First-principles data

| Compound | System | Method | Remark | Result |
|---|---|---|---|---|
| surface reaction Rh(PF3)(ads) → Rh(ads) + PF3(ads) on Rh(111) (P precoverage 6.0 nm⁻²) | slab cell with a surface area of 1.01 nm² | RPBE//rev-vdW-DF2 | this method puts whole depositions too far uphill; the surface itself rearranges | reaction energy with each species adsorbed separately 0.44 eV |
| the reaction Ir(acac)(CO)2(g) + 3/2 N2H4(g) → Ir(s) + 3 HCN(g) + 4 CO(g) + 5 H2(g) | acac: acetylacetonate | r2SCAN+rVV10//rev-vdW-DF2 | this method missed its lab check, putting depositions too far uphill | reaction energy (electronic) 8.96 eV; ΔG_rxn (200 °C, each gas at 1 bar) 1.04 eV; ΔG_rxn (300 °C, each gas at 1 bar) -0.29 eV; ΔG_rxn (400 °C, each gas at 1 bar) -1.63 eV |